Compound, Space group, Functional, Remark, Computed energy gap [eV]
DyCuOSe, "P4/nmm, #129", r2SCANh, 4f levels left out, 2.4
Li₂HgO₂, "Amm2, #38", r2SCAN meta-GGA, -, 2.6
NaAuTe, "P6₃/mmc, #194", r2SCAN+rVV10, -, 0.0
Si₂NCl₅, "P-1, #2", r2SCAN+D4, -, 5.9